First-principles data

[rev-vdW-DF2//r²SCAN+rVV10] N2H4 adsorbed on α-cristobalite SiO2(101) with 4.9 Si-CH3 per nm², not dissociated, surface concentration 0.61E14 cm-2 (remark: not checked against measurements): adsorption energy (negative if bound) = -0.33 eV
[vdW-DF2] H2O adsorbed on Mo(110), with half a layer of O in threefold hollows (2×1), coverage 0.89 per nm², intact (remark: not checked against measurements): adsorption energy (negative if bound) = -0.55 eV
[RPBE-D3//r²SCAN+rVV10] SiH3(NiPr2) on an a-HfO2 surface with an OH density of 6.7 nm⁻², not dissociated, surface concentration 0.84E14 cm-2 (remark: not checked against measurements; one small patch, and a learned potential made the glass): adsorption energy (negative if bound) = -0.97 eV
[RPBE-D3//r²SCAN+rVV10] N2 on amorphous Al2O3 (7.2 F per nm²), not dissociated, surface concentration 0.90E14 cm-2 (remark: not checked against measurements; one small patch, and a learned potential made the glass; the surface is metastable, as it has a lower form): adsorption energy (negative if bound) = -0.29 eV
[ωB97M-V//r²SCAN+rVV10] MeOH adsorbed on Si(111), with one H on each top Si atom, coverage 0.87 per nm², intact (remark: not checked against measurements): adsorption energy (negative if bound) = -0.21 eV
[vdW-DF2] Ru(0001) with adsorbed NO and no other surface species or termination layer, not dissociated, surface concentration 0.99E14 cm-2 (remark: the same calculation in r2SCAN+rVV10 missed its lab check): adsorption energy (negative if bound) = -2.25 eV